When a monoclinic P21/c HfO2 (001) film sandwiched between short-circuited Rh(110) electrodes (8 cation planes thick, clamped to the polar phase's lattice, twofold axis a along the polar phase's long axis, fcc Rh strained to fit the film, abrupt single-domain model, at the wider of its two interfaces) is calculated with r2SCAN+rVV10 (remark: not checked against measurements), the surface density of contacts between the film's O and the electrode's Rh is 8.9 per nm², the smallest interatomic separation between film-side O and electrode-side Rh is 1.97 Å, the average length of interfacial contacts between O atoms of the film and Rh atoms of the electrode is 2.13 Å, the surface density of contacts between the film's Hf and the electrode's Rh is 21.7 per nm², the smallest interatomic separation between film-side Hf and electrode-side Rh is 2.76 Å and the average length of interfacial contacts between Hf atoms of the film and Rh atoms of the electrode is 3.26 Å.

We ran r2SCAN+rVV10 on a metal–ferroelectric–metal stack (P4mm KNbO3 (001) film, RhAl (001) electrodes with Rh termination, short-circuited) (16 cation planes thick, ending in NbO2 below and KO above, CsCl-type RhAl strained to fit the film, abrupt single-domain model, polarized toward the top interface, reached by spontaneous reversal from the opposite polarity, at the interface that the polarization points away from) (remark: not checked against measurements; the electrode is strained by up to 5.6%) and found that its surface density of contacts between the film's O and the electrode's Rh is 12.7 per nm², its smallest interatomic separation between film-side O and electrode-side Rh is 2.11 Å, its average length of interfacial contacts between O atoms of the film and Rh atoms of the electrode is 2.11 Å, its surface density of contacts between the film's Nb and the electrode's Rh is 25.4 per nm², its smallest interatomic separation between film-side Nb and electrode-side Rh is 2.95 Å and its average length of interfacial contacts between Nb atoms of the film and Rh atoms of the electrode is 2.95 Å.